DFT results

Cd electrode on a-HfSiO4 by r2SCAN meta-GGA (remark: a learned potential made the glass) -> work function Φ of the detached electrode 3.83 eV, rigid work of separation 0.290 J/m²
NbPt on amorphous HfSiO4 by r2SCAN meta-GGA (remark: a learned potential made the glass) -> work function Φ of the detached electrode 4.08 eV, rigid work of separation 1.70 J/m²
Ti3Nb on amorphous Al2O3 by r2SCAN meta-GGA (remark: a learned potential made the glass) -> work function Φ of the detached electrode 3.71 eV, rigid work of separation 3.62 J/m²
AuRe electrode on a-ZrO2 by r2SCAN meta-GGA (remark: a learned potential made the glass) -> work function Φ of the detached electrode 4.69 eV, rigid work of separation 0.614 J/m²
Au3Pt on amorphous Al2O3 by r2SCAN meta-GGA (remark: a learned potential made the glass) -> work function Φ of the detached electrode 5.32 eV, rigid work of separation 0.669 J/m²
Mg electrode on a-ZrO2 by r2SCAN meta-GGA (remark: a learned potential made the glass) -> work function Φ of the detached electrode 3.64 eV
AuSi3 electrode on a-ZrO2 by r2SCAN meta-GGA (remark: a learned potential made the glass) -> work function Φ of the detached electrode 4.79 eV, rigid work of separation 2.11 J/m²
InPt on amorphous ZrO2 by r2SCAN meta-GGA (remark: a learned potential made the glass) -> work function Φ of the detached electrode 4.20 eV, rigid work of separation 0.841 J/m²
BaPb on amorphous ZrO2 by r2SCAN meta-GGA (remark: a learned potential made the glass) -> work function Φ of the detached electrode 2.36 eV, rigid work of separation 1.93 J/m²
Y electrode on a-HfO2 by r2SCAN meta-GGA (remark: a learned potential made the glass) -> work function Φ of the detached electrode 3.08 eV
BaW electrode on a-Al2O3 by r2SCAN meta-GGA (remark: a learned potential made the glass) -> work function Φ of the detached electrode 2.28 eV, rigid work of separation 2.16 J/m²
ScZr electrode on a-HfO2 by r2SCAN meta-GGA (remark: a learned potential made the glass) -> work function Φ of the detached electrode 3.19 eV, rigid work of separation 3.98 J/m²
NiTa electrode on a-HfO2 by r2SCAN meta-GGA (remark: a learned potential made the glass) -> work function Φ of the detached electrode 4.19 eV, rigid work of separation 2.97 J/m²
Cr3Ca electrode on a-ZrO2 by r2SCAN meta-GGA (remark: a learned potential made the glass) -> work function Φ of the detached electrode 2.96 eV, rigid work of separation 3.12 J/m²
Ba3Hf on amorphous HfO2 by r2SCAN meta-GGA (remark: a learned potential made the glass) -> work function Φ of the detached electrode 2.42 eV
Ir3Co electrode on a-HfO2 by r2SCAN meta-GGA (remark: a learned potential made the glass) -> work function Φ of the detached electrode 4.99 eV, rigid work of separation 1.99 J/m²